Calculated properties

[DFT-LDA] ScIn2AlN4 (P2/m, no. 10), neutral Sc on the In site (Sc_In) (site 1 of 2), supercell of 32 atoms: computed widest gap near the Fermi level = 1.297 eV, computed gap between filled and empty levels = 1.297 eV
[DFT (PBEsol)] La3AlO (Pm-3m, no. 221), N replacing O (N_O), 1 out of 8: substitution energy = 2.74 eV
[v2-sregTM] ordered Zr0.5Ti0.5N (P4mm, no. 99): density of states within about 0.4 eV of the Fermi level = 0.402 states/eV per atom
[DFT (PBEsol)] ScFeSi(100) slab (P4/nmm, no. 129), 9.7 Å thick film: net magnetic moment = 0.19 μB per atom
[r2SCAN meta-GGA] Y2PdIn8 (P4/mmm, no. 123), Ga replacing In (Ga_In) (site 1 of 3), 1 out of 24: substitution energy = 0.10 eV
[r²SCAN+D3(BJ)-ATM+SOC] W3MoCu2Al10 (P4/mmm, no. 123), neutral C interstitial defect (C_i), supercell of 32 atoms: density of states within about 0.4 eV of the Fermi level = 0.216 states/eV per atom
[MVS] TiNiAl3 (Cmcm, no. 63): computed band gap = 0.00 eV
[r2SCAN meta-GGA] Ga6PAs5 (Pm), Bi substituting for As (site 3 of 5), 1 in 10: substitution energy = 1.48 eV
[vdW-DF-cx] MoPt5Cu4(110) slab (P4/mmm, no. 123), 3.9 Å thick film (remark: doubtful: it includes the strain energy of another functional's geometry): surface energy = 2.60 J/m²
[DFT-LDA] Fe4CoAl2(0001) slab (R-3m, no. 166), 17.3 Å thick film: density of states within about 0.2 eV of the Fermi level = 0.804 states/eV per atom, spin polarisation near the Fermi level = 23.11 %, largest spin moment on one atom = 2.447 μB
[HSEsol+SOC] LuPtAl (Pnma), (010) surface, 8.7 Å film: density of states within about 0.2 eV of the Fermi level = 0.407 states/eV per atom
[r2SCAN meta-GGA] Pt3Te2 (R32), (0001) surface, 10.6 Å film: density of states within about 0.2 eV of the Fermi level = 0.492 states/eV per atom
[EAM (force field)] Co5Pt6Cu (Cmmm, no. 65): bulk modulus = 229 GPa
[DFT-LDA] W2TlInO2Br8 (P-1): computed band gap = 0.00 eV
[r2SCAN meta-GGA] MoFePtNi, film, in (100) orientation,, about 7 Å thick, with manganese in place of the outermost iron (remark: doubtful): net magnetic moment = 0.67 μB per atom
[DFT (PBEsol)] Rh3CuZn2(010) slab (Cmmm, no. 65), 12.6 Å thick film: work function = 5.05 eV